Simulation summary

DFT-r2SCAN predicts that LaSbO2Se [Cmcm] has a distance to the next valence band of 0.06 eV.
r2SCAN+rVV10 gives In2Sr5P6 [Pbam] an elastic constant (C44) of 33.6 GPa, an elastic constant (C55) of 33.0 GPa and an elastic constant (C66) of 36.4 GPa.